Mg6SiGe2 (Immm, #71), (1 0 0)-oriented surface, film 6.8 angstroms in thickness by PBE => surface energy per unit area 0.82 J/m2
aluminium arsenide, (1 1 0)-oriented surface, film 6.0 angstroms in thickness by MS2 (remark: doubtful: it includes the strain energy of another functional's geometry) => surface energy per unit area 0.95 J/m2